gas-phase dissociative attachment (e + AlCl2(NSi2H6) → NSi2H6 + AlCl2⁻)
functional: CCSD(T)//ωB97X-D3(BJ)
remark: not checked against measurements
thermochemical reaction threshold ΔE(0 K): 2.54 eV

m-hafnium oxide, diffusion of interstitial iron, path: the lowest for long-range travel within one plane, charge 0
functional: HSE06 hybrid DFT
remark: the supercell may bias an open shell's anisotropy; not checked against measurements
lowest principal component of the activation elastic dipole tensor, transition state minus the orientation average of the ground state (positive if the crystal expands): -2.0 eV
intermediate principal value of the saddle-point elastic dipole tensor relative to the orientation-averaged ground state (positive = expansive): 17.1 eV
largest eigenvalue of ΔPij = Pij(saddle) − ⟨Pij(ground state)⟩ averaged over orientations (positive for lattice expansion): 19.8 eV

the reaction Mo((CH3)3CN)2Cl2* + Al* → Mo((CH3)3CN)2Cl* + AlCl* on Mo(110)
functional: RPBE//rev-vdW-DF2
remark: this method puts whole depositions too far uphill
energy of reaction with all species adsorbed separately: -0.18 eV

Au(100) slab, initially bare, with Br surface coverage of 8.9 atoms per square nanometre, 1.34 nm² cell
functional: r2SCAN+rVV10
remark: a rebuilt layer, which a real surface needn't reach; from a provisional projection
avg. ICOHP (Au–Au back bonds, intact), before modification, surface Au binding 1 added Br: -0.69 eV
mean ICOHP of the intact Au–Au back bonds after modification, for surface Au bonded to 1 added Br: -0.69 eV

an isolated pair of neutral O and I atoms, lowest electronic state found, head-on collision, by centre-of-mass energy
functional: scalar-relativistic CCSD(T)
remark: not checked against measurements
r_min(E = 1 eV): 1.509 angstrom
r_min(E = 3 eV): 1.447 angstrom
r_min(E = 10 eV): 1.322 angstrom
r_min(E = 30 eV): 1.156 angstrom
r_min(E = 100 eV): 0.933 angstrom
r_min(E = 300 eV): 0.695 angstrom

the reaction NbCp2* → Nb(Cp)* + (Cp)* on Si-terminated NbSi2(10-12)
functional: rev-vdW-DF2
Nb-C separation at the saddle point for the dissociating bond: 3.03 angstrom
transition-state imaginary-mode wavenumber with immobile slab atoms, sign dropped: 104 cm-1
total net Bader charge of the adsorbed species in the TS geometry: 0.02 e
ZPVE correction to the forward barrier height: 0.01 eV

vapor-phase elimination of atomic H from SiH2(PH3) to give SiH(PH3)
functional: ωB97M-V//ωB97X-D3(BJ)
remark: not checked against measurements
BDE at 0 K: 3.24 eV

otherwise clean GaN(10-10), strained by +3.0% in its plane, reaction CH3* + H* → CH4(g) (recombinative desorption) at two bonded surface atoms (Ga-CH3 and N-H), 1.40 nm² cell
functional: r2SCAN+rVV10
remark: not checked against measurements
reaction energy with products at infinite separation: 1.60 eV
reaction energy, final state = products on the surface before desorption: 1.35 eV
desorption energy of the gaseous product: 0.25 eV